{"formula": "Au2P7", "sg": "C2/m", "xc": "r²SCAN", "energy above hull [meV/atom]": 18, "cohesive energy [eV/atom]": 3.47, "density [g/cm³]": 5.74, "formation energy with spin-orbit coupling [eV/atom]": -0.082}